DFT results

We ran RPBE ΔSCF on r2SCAN+rVV10 geometries on a surface Co atom (bonded to 9 Co, and to N of the adsorbate; 0.2 Å above the adsorbate-free surface's top heavy atom; one of 2 alike) beside intact adsorbed SiMe2(NMe2)2 on clean Co(0001) surface (adsorbed at a surface density of 1.19 × 10¹⁴ per cm²) (remark: its lab check passed, but had no case like this; about the mean of a spin-split line) and found that its Co 2p3/2 core-level shift with respect to the substrate line is -0.17 eV.
When a surface Co atom (bonded to 7 Si, and to C of the adsorbate; 0.4 Å below the adsorbate-free surface's top heavy atom) beside reacted acetic acid (split into C2H3O (on Co and Si) and OH (on Si)) on bare CoSi2(111), ending in a Si-Co-Si trilayer (coverage 0.91 per nm²) is calculated with PBEsol ΔSCF on r2SCAN+rVV10 geometries (remark: its lab check passed, but had no case like this; other products may be lower), the Co 2p3/2 core-level shift with respect to the substrate line is 0.37 eV.